First-principles data

4H-SiC, P–Mg defect pair (PSi–MgSi), 4H polytype, charge 0, spin 1/2, on the quasi-cubic site of Si and the quasi-cubic site of Si, about C1 symmetry, nucleus: P with 4 C at 1.74 to 1.84 Å, part of the defect, 3.79 Å from the atom with the most spin by DD-PBE0 on HSE06 geometries → N↑ − N↓ in the atom's Voronoi cell 0.000 electrons
gaseous C2F3I, name: trifluoroiodoethylene by binary-encounter-Bethe (BEB) theory on G0W0 levels//ωB97X-D3(BJ) (remark: not checked against measurements) → total cross section for ionization by electron impact at 70 eV 11.2 Å², total cross section for ionization by electron impact at 100 eV 11.2 Å², total cross section for ionization by electron impact at 200 eV 9.45 Å², total cross section for ionization by electron impact at 500 eV 5.85 Å², total cross section for ionization by electron impact at 1000 eV 3.63 Å²
hexagonal BN, H–O defect pair (H$_\text{i}$–O$_\text{N}$), Cs-symmetric defect with net charge 0, using measured cell parameters by HSE06 → d(H–B) at the defect 1.190 Å, average distance between the defect O atom and 2 neighboring B atoms 1.436 Å
reaction of aqueous HF with Si(SiH$_3$)$_3$-H (a cluster model of silicon) that breaks the Si-H bond, no further explicit solvent waters, etchant at 1 M, direct pathway, no adduct by DLPNO-CCSD(T)/CBS//B3LYP-D4 plus ωB97M-V/SMD solvation (remark: this method missed its lab check; the change with temperature is unreliable) → log₁₀(k$_{TST}$/s⁻¹) per bond (80 °C, [etchant] = 1 M) -16.2
rearranged configuration of F- and NH-bearing amorphous Si$_3$N$_4$, one impact of a neutral 15 eV Ar atom, normal-incidence trajectory, lateral offset 1.77 Å from H (0.7 Å above top) and 1.30 Å from N (at top), T = 0 K, depths from the top host atom (positive into the slab) by r2SCAN molecular dynamics (remark: one trajectory, not a mean; a learned potential made the glass) → kinetic energy of the projectile at t = 1.3 fs 15.00 eV, kinetic energy of the projectile at t = 8.8 fs 14.85 eV, kinetic energy of the projectile at t = 16.3 fs 13.84 eV, kinetic energy of the projectile at t = 25.3 fs 10.00 eV, kinetic energy of the projectile at t = 35.8 fs 5.11 eV, kinetic energy of the projectile at t = 40.3 fs 3.26 eV
amorphous multicomponent oxide with In, Ga and Zn cations in a mole ratio of 1:4:1, O atom (bonded to 1 In, 1 Ga and 2 Zn at 1.91 to 2.11 Å), pristine structure from quench run 7 by LAK on r2SCAN geometries (remark: such values missed their lab check; a learned potential made the glass) → electric quadrupole coupling constant C_Q of the O-17 nucleus -1.78 MHz
clean C(100)-(2×1) surface of diamond, with symmetric dimers, after uptake of 19.8 Cl atoms/nm², 1.01 nm² surface cell by r2SCAN+rVV10 (remark: a rebuilt layer, which a real surface needn't reach; from a provisional projection; r2SCAN+rVV10's magnetism here may be an artefact) → Cl-C ICOHP (avg.), added Cl attached to 1 C -8.60 eV, ICOBI bond index of the Cl–C bonds, averaged over added Cl with C coordination number 1 0.98
the reaction Si3H8* → SiH3SiH2* + SiH3* on Co/Si-terminated CoSi(100) precovered with 1.9 (EtCp) per nm², 1.56 nm² cell by optB88-vdW//rev-vdW-DF2 (remark: not checked against measurements; it may split as it lands) → reaction energy for separately adsorbed reactants and products -0.90 eV
o-HfO$_2$ [Pca2$_1$], La–La defect pair (LaHf–LaHf), most favourable atomic arrangement for each defect charge by HSE06 (remark: the pair may not be bound; not checked against measurements) → P$_{min}$ (q = -2, E$_F$ at VBM), lowest principal value of the elastic dipole tensor P$_{ij}$ (P > 0 for expansion) 32.9 eV, middle principal elastic dipole moment at charge -2, Fermi level at VBM (sign convention: positive expands the crystal) 38.2 eV, P$_1$ in the -2 charge state for E$_F$ = E$_v$ (elastic dipole principal values ordered P$_1$ ≥ P$_2$ ≥ P$_3$, positive for dilatation of the crystal) 52.6 eV
α-Al$_2$O$_3$, La–C defect pair (LaAl–CAl), charge +1, atom: O with 1 C at 1.29 Å, 1 Al at 2.02 Å and 1 La at 2.58 Å, 1.3 Å from the defect by HSE06 ΔSCF on r2SCAN geometries (remark: such values missed their lab check) → O 1s core-level shift relative to the perfect crystal 2.86 eV
cyclo[C(CH$_3$)CHCCHCH] on ZrAl$_3$(110) (D0₂₃ phase), Al-terminated by RPBE//rev-vdW-DF2 (remark: the same calculation in rev-vdW-DF2 missed its lab check) → energy of formation from CH$_4$(g) and H$_2$(g) 7.28 eV
(101)-oriented alpha-cristobalite SiO$_2$ with 4.9 Q3 Si-OH surface sites per nm², band of the Hf-O stretch of O bonded to Hf and Y (one mode per cell) at the reacting site after the step Y-O-H* + HfCl4 → Y-O-HfCl3* + HCl (earlier: YCp3 binds at O-H and loses Cp as CpH, then H2O replaces the grafted group's Cp with OH, releasing CpH (twice)), cell area 1.6 nm² by PBEsol (remark: not checked against measurements; another conformer than in r2SCAN+rVV10; one OH had gained or lost an atom beforehand, which the equation doesn't show; the product may have lower forms; rough, from few k-points) → IR intensity per cell summed over both in-plane directions 620 km/mol
polar o-HfO$_2$ co-doped on the cation sublattice with Mg (3.12%) and Mo (3.12%), relaxed lattice parameters and positions (zero stress), one Hf$_{30}$MgMoO$_{64}$ SQS, no configurational averaging by PBEsol (remark: not checked against measurements) → a-axis lattice constant 5.224 Å, b lattice parameter 5.010 Å, c lattice parameter 5.038 Å
TaSi$_2$ [P6$_2$22], C40-type structure, fully relaxed shear deformation in the (11$\bar{2}$0)[0001] system by r²SCAN → Si–Si distance for the most elongated Si–Si neighbor pair under 17.5% shear strain 2.691 Å, Si–Si distance for the most elongated Si–Si neighbor pair under 19.2% shear strain 2.710 Å, Si–Si distance for the most elongated Si–Si neighbor pair under 20.2% shear strain 2.719 Å, Si–Si distance for the most elongated Si–Si neighbor pair under 20.6% shear strain 2.725 Å, Si–Si distance for the most elongated Si–Si neighbor pair under 21% shear strain 2.729 Å, Si–Si distance for the most elongated Si–Si neighbor pair under 21.4% shear strain 2.731 Å
the reaction TiCpCl3* → Ti(cyclo[CCHCHCHCH])Cl3* + H* on Si-terminated C54-TiSi2(111) precovered with 13.9 H per nm², 1.36 nm² cell by RPBE//rev-vdW-DF2 (remark: the surface itself rearranges; the layer rearranges into a higher form than its reference, and a lower one may exist; may include a further rebuilding of the surface; no saddle was found on the path) → E$_a$,app along the proposed path (gas-phase reactant as reference) 2.11 eV, shift in the gas-referenced energy maximum of the proposed path relative to the clean surface 0.38 eV
perovskite-type BaTiO$_3$/BaZrO$_3$ superlattice with (001) interfaces, 1/1 layers, relaxed at zero stress, Pmc2₁, referred to pseudocubic axes, a ≤ b by LDA (remark: not checked against measurements; the cell is polar, so this may be a frozen ferroelectric's response) → ionic contribution to the polarization based on formal charges 17.5 μC/cm2
gas-phase proton-transfer reaction WClF$_5$ + HCl → WCl$_2$F$_4$ + HF by r2SCAN-D4//ωB97X-D3(BJ) (remark: the same calculation in ωB97M-V missed its lab check on transition metals' reaction enthalpies) → molar reaction enthalpy Δ$_r$H at T = 298 K 35.5 kJ/mol
c-Si, Se–Ga defect pair (SeSi–GaSi), charge 0, spin 1/2, about C3v symmetry, nucleus: Se with 3 Si at 2.49 Å and 1 Ga at 2.63 Å, part of the defect, 2.49 Å from the atom with the most spin by PBEsol on HSE06 geometries (remark: probably depends on the cell's size; the isotropic part lacks core polarization; in a test radical the isotropic part was over 25% off the all-electron value) → isotropic ⁷⁷Se hyperfine coupling constant 1003 MHz, anisotropic ⁷⁷Se hyperfine coupling constant b (A∥ = a + 2b) 7.68 MHz
cubic AlP, Sn at the P position (SnP), 1 × 10^20 defects per cm^3, each with charge +1 and 2 unpaired electrons, no phonon scattering by free carriers by r2SCAN + T-matrix and Boltzmann transport (remark: this method missed its lab check on dopants that give free carriers; the defect's scattering is probably a little low; leaves out scattering by the defect's spin or reorientation; rough, as its electronic state depends on the k-points) → κ$_{lat}$(200 K) 36.0 W/mK, κ$_{lat}$(400 K) 24.0 W/mK, κ$_{lat}$(600 K) 18.4 W/mK
WF$_6$ on Pt(111) precovered with 0.25 ML O in fcc sites, (2×2) cell, adsorbed as the whole molecule, 0.94 per square nanometre by r2SCAN+rVV10 → sum of the net atomic Bader charges over the adsorbate -0.06 e, work function change upon adsorption -0.07 eV
BiSbTe$_3$ [P2/m], Ge at the Te position (GeTe), ordered alloy, site 2n, 1 × Sb + 2 × Bi at ⟨d⟩ = 3.04 Å by HSE06 (remark: an unsure finite-size correction; spin-orbit coupling matters here, and is left out; this method missed its lab check) → (0/2-) defect level above the top of the valence band 0.15 eV, (0/2-) defect level below the bottom of the conduction band 0.49 eV
rutile GeO2 [P42/mnm], Ni on Ge's site, net spin 1 μB at charge -1 and 2 μB at charge -2 by HSE06 → (-/2-) defect level above the top of the valence band 2.20 eV, (-/2-) defect level below the bottom of the conduction band 1.57 eV
ZrSiO$_4$ [I4$_1$/amd], N at the O position (NO), charge +3, spin 1, about C1 symmetry, nucleus: N with 1 O at 1.29 Å and 2 Zr at 2.54 to 2.89 Å, part of the defect and with the most spin by HSE06 (remark: this charge is never the stable one; a lower, rearranged state exists) → ¹⁴N HFC principal value A$_{ii}$ (lowest in magnitude) -13.9 MHz, principal component of A(¹⁴N) with the second-largest magnitude 49.3 MHz, largest-magnitude principal component of the nitrogen-14 hyperfine interaction 53.9 MHz, core spin-polarisation contribution to the ¹⁴N Fermi contact term -41.8 MHz
a-InGaO (In:Ga = 1:1), O atom (bonded to 1 In and 2 Ga; 3.84 Å from the defect) (the higher in shift of 2 such) at an O vacancy with one H 2.4 Å away (charge -1; as H on metal; the missing O was bonded to 1 In and 2 Ga; the metals nearest to the vacant site are Ga at 1.3 Å, In at 1.9 Å, Ga at 2.2 Å, Ga at 3.6 Å and In at 3.6 Å) by r²SCAN (remark: not checked against measurements; a learned potential made the glass; metals trap two of the electrons, and in HSE06 such forms are almost never as stable as charge +1; without the cell's charged background, about 0.2 eV higher per unit of positive charge; with the core hole its sign may differ) → initial-state O 1s binding energy relative to the average for oxygen in the defect-free film 0.43 eV, initial-state ΔBE(O 1s) vs. the same atom without the defect 0.69 eV
antipolar orthorhombic (Pbca) ZrO2 with Ca on 6.25% of the cation sites and Nb on 12.5% of the cation sites, stress-free, one quasi-random Zr26Nb4Ca2O64 cell by HSE06 on r2SCAN+rVV10 geometries (remark: not checked against measurements) → energy above the polar orthorhombic phase (Pca2_1) -2.3 meV per formula unit
reaction 5 MoO2Br2(g) + 18 SiH3N(CH3)2(g) → Mo5Si3(s) + 18 CH3NCH2(g) + 5 SiBr2(g) + 10 SiO(g) + 36 H2(g) by optB88-vdW//rev-vdW-DF2 (remark: this method missed its lab check, putting depositions too far uphill) → electronic reaction energy ΔE$_r$ 39.28 eV, reaction free energy at 200 °C with each gas at 1 bar 6.12 eV, reaction free energy at 300 °C with each gas at 1 bar 0.21 eV, reaction free energy at 400 °C with each gas at 1 bar -5.75 eV
face-centered cubic Co, Sb substitutional (SbCo) by RPBE (remark: this method missed its lab check) → change in defect formation energy at -1.5% volumetric strain under hydrostatic deformation 155 meV, change in defect formation energy at +1.5% volumetric strain under hydrostatic deformation -148 meV, formation energy relative to the unstrained crystal at -2% biaxial strain in the (111) plane 312 meV, formation energy relative to the unstrained crystal at +2% biaxial strain in the (111) plane -274 meV, formation energy relative to the unstrained crystal at -1% strain under [100] uniaxial stress 28 meV, formation energy relative to the unstrained crystal at +1% strain under [100] uniaxial stress -26 meV
Si2N2O [Cmc21], Bi on Si's site, charge 0, spin 1/2, about C1 symmetry, nucleus: Si with 1 O at 1.61 Å and 3 N at 1.68 to 1.75 Å, 4.83 Å from the atom with the most spin by HSE06 (remark: the isotropic part lacks core polarization) → Si-29 contact hyperfine constant 7.04 MHz, A$_{dip}$(²⁹Si) (A∥ = A$_{iso}$ + 2A_dip) -1.31 MHz
bixbyite In$_2$O$_3$(111), hydroxylated, bridging OH at 3.4 per nm², etch step HBr(g) → Br (held as an anion, near the surface but with no covalent bond to it) + H (on 1 O) (HBr splitting its H-Br bond, starting over In and O), 1.78 nm² surface cell by rev-vdW-DF2//r2SCAN+rVV10 (remark: not checked against measurements) → energy of reaction (infinitely separated reactants to product) -1.70 eV, reaction energy of the same dissociation, from separated reactants to the lowest product found (bonding may differ from the equation) -1.86 eV
Si–N bond rupture upon H$_3$PO$_4$ attack on the silicon nitride model compound Si(NH$_2$)$_2$(OH)-NHSiH$_3$ in aqueous media, associative pathway, 6 additional explicit waters, etchant concentration 1 mol/L by LC-ωPBE-D3(BJ)/SMD//B3LYP-D4 (remark: this method missed its lab check) → free energy of the pre-reaction complex with respect to the isolated reactants at 25 °C -17.2 kJ/mol, activation free energy from the separated reactants to the first transition state (Si–O bond formation) at 25 °C 12.4 kJ/mol, Gibbs free energy of the first intermediate (adduct) relative to the separated reactants at 25 °C -31.1 kJ/mol, relative Gibbs energy of TS2 (2 H transfers, 25 °C, separated reactants = 0) -19.6 kJ/mol, Gibbs free energy change from the separated reactants to the second intermediate, an adduct, at 25 °C -64.3 kJ/mol, ΔG‡ for Si-O bond formation via TS3 measured from the separated reactants at 25 °C -20.3 kJ/mol
amorphous multicomponent oxide with In, Ga and Zn cations in a mole ratio of 2:1:1, In atom (bonded to 5 O; 3.07 Å from the defect) at interstitial H (charge +1; as a hydroxyl; nearest metals Ga at 2.4 Å, Ga at 2.6 Å, Ga at 2.8 Å, In at 3.1 Å and Zn at 3.1 Å) by HSE06 on r2SCAN geometries (remark: such values missed their lab check, which had only other elements; a learned potential made the glass; the sign means little, as η is near 1) → ¹¹⁵In quadrupolar coupling constant C_Q -148 MHz
Si(110)–SiO$_2$ interface, Si atom (bonded to 1 H at 1.59 Å and 3 Si at 2.32 to 2.34 Å; bonded to the added H; 6.4 Å into the Si from the interface) at interstitial H (charge +1; 7.8 Å into the Si from the interface) in a stack by HSE06 ΔSCF (remark: atoms' shifts narrowly missed their lab check; one small model of the interface; the frozen core made Si's shifts 12% too large in test molecules) → Si 2p binding energy shift with respect to the same atom without the defect 1.10 eV